Calculated properties

r²SCAN gives SnNiBaSe₂S₂ (P4/nbm) a volume of 28.8 Å³/atom.
r²SCAN gives Al₂Ir₆Sc₆CsTe₂ (P-4m2) a formation energy of -1.16 eV/atom.
r²SCAN gives TiGaO₃F (P4/m) a volume of 12.8 Å³/atom.
r²SCAN gives the (100) surface of B20 RuGe (P213) a work function of 4.60 eV.
G0W0@r2SCAN (with r2SCAN's spin-orbit coupling added) gives TlBaBiTeO6 (P4/nmm) a computed least direct gap by G0W0 with spin-orbit coupling of 3.35 eV and a computed excess of the least direct gap over the band gap by G0W0 with spin-orbit coupling of 0.53 eV.
r2SCANh predicts that Mn₃Mg₁₀O₁₆ (C2/m) has a volume of 9.9 Å³/atom.
r2SCAN+rVV10 gives CsAlTaSi2N5 (P3m1) a bulk modulus of 38 GPa.
r2SCAN+rVV10 gives Cs2MnAl(CN)6 (Fm-3m) a formation energy of -0.46 eV/atom.
r2SCAN+rVV10 gives the (110) surface plane of YSF (yttrium sulfide fluoride) (P2₁3) an ionization potential of 6.08 eV.
r²SCAN predicts that Dy₁₆O₂₅ (P1) has an electron self-trapping energy of 2.89 eV and a depth of the self-trapped electron's level of 4.50 eV.
r2SCAN+rVV10 predicts that NbOBr₃ (niobium(V) oxybromide) (P-42₁m) has a bulk modulus of 18 GPa.
a thermal average over PBEsol's bands (fitted to HSE06's, with spin-orbit coupling) predicts that Al₂BeSiP₄ (Pc) (carriers: holes) has a holes' conductivity mass on HSE06's bands of 0.796 mₑ.